compound	symmetry	functional	remark	net moment [μB per atom]
CoTeO₄	P2₁/c, no. 14	r²SCAN+U	-	0.00
tetragonal WO3	P4/ncc	r²SCAN+rVV10	-	0.00
FeSe	P4/nmm, no. 129	r2SCAN meta-GGA	-	0.00
MgOs2O6	P321	HSE06 hybrid DFT	-	0.00
BaPdO2	Pnma	r2SCAN meta-GGA	-	0.00
Li₆Mn₂ON₂S	Pc, no. 7	r2SCAN meta-GGA	-	0.00
FeReF₇	C2/c, no. 15	r²SCAN+U+rVV10	-	0.00
Ag2Bi2O3	P21/c	r²SCAN+rVV10	-	0.00
La₃Ag₃Al₂	Cmcm, no. 63	r2SCAN meta-GGA	the magnetic order is undecided	0.08
LiSi₂N₃	Imm2, no. 44	r2SCAN meta-GGA	-	0.00
ThRu₃B₂	P6/mmm, no. 191	r2SCAN meta-GGA	-	0.00
BaHfWO6	Pc	r2SCAN meta-GGA	-	0.00
MnAlSi₂	P2₁/c, no. 14	r2SCAN meta-GGA	-	0.00
Ti₂Zn₃Si	Cmcm, no. 63	r2SCAN meta-GGA	-	0.00
GdIn2O4	P21/m	r2SCAN meta-GGA	the magnetic order is undecided	0.00
SmTaON2	Pnma	r²SCAN+rVV10	4f moments left out	0.00